Simulation summary

Pnma Nb2C(011) on Pm-3m ScF3(100)
functional: r2SCAN+rVV10
remark: this method failed a lab check: work of separation
work of separation: 1.34 J/m²

SrN2O6(100)/ZnO(11-20) junction
functional: r2SCAN+rVV10 with HSE06 band edges
valence band offset (SrN2O6 relative to ZnO): -1.89 eV
conduction band offset (SrN2O6 relative to ZnO): 1.37 eV